Computed values

Q: What does r2SCAN+rVV10 give for the reaction GeH4(g) + Cl* → GeH3* + HCl(g) (exchange with a surface group; the two bonds swap partners) at a surface Si atom on Cl-terminated Si(110) (1.25 nm² simulation cell) (remark: not checked against measurements; includes a rearrangement after desorption; includes the strain of a crowded layer)?
A: The E_des (product) is -2.35 eV.

Q: What does HSE06-D3(BJ)//r2SCAN+rVV10 with a ωB97M-V cluster correction give for the etch step (*O)SiF3 + ClF3(g) → *OClF2 + SiF4(g) (ClF3 breaking the last Si-O back bond; once the site has reacted with 1 HF) on amorphous SiO2 with an areal fluorine density of 4.1 atoms/nm² (at the Si atom initially coordinated to three F at 1.56, 1.57 and 1.57 Å and one O at 1.61 Å, breaking the 1.61 Å bond, 1.45 nm² supercell) (remark: not checked against measurements; a better way to the gas may need less; one patch of a glass that a learned potential made; one site of one small amorphous model; other bonds change too; the surface is metastable, as it has a lower form)?
A: The energy required to desorb the volatile reaction product is 0.37 eV.